Formula; Space group; Method; Remark; Formation energy per atom [eV atom⁻¹]
orthorhombic strontium ruthenium oxide (SrRuO₃); #74; r2SCAN meta-GGA; doubtful: it includes the strain energy of another functional's geometry; -2.05
rhombohedral intermetallic Ta₂NbCo₉; #160; MACE-MPA-0 (machine-learned potential); -; -0.20
cubic intermetallic Cu₂AgZn; #225; PET-OMAD-S (machine-learned potential); -; 0.02
tetragonal lead zirconium niobium oxide (Pb₂ZrNbO₆); #123; DFT (PBEsol); -; -2.30
trigonal Ti₂NiCN₂; #156; optB88-vdW; -; -1.08
Sr2TiSnO6; P4/mmm; LAK; doubtful: it includes the strain energy of another functional's geometry; -3.02
Ba2TiSnO6; Amm2; DFT (PBE); -; -2.64
Mg6AuAg; P4/mmm; WC; doubtful: it includes the strain energy of another functional's geometry; -0.24